DFT results

* Ru3Pt (#44): SevenNet-0 (machine-learned potential) mixing energy relative to Ru and Pt in the P63/mmc structure 8.027 meV per atom